Simulation summary

r2SCAN+rVV10 run on one Rh atom on free-standing graphene with a six-atom hole (one ring), where it lands (remark: the spin state depends on the k-mesh) finished: atomic moment of rhodium by Hirshfeld analysis = 1.09 μ_B, total magnetic moment = 2 μ_B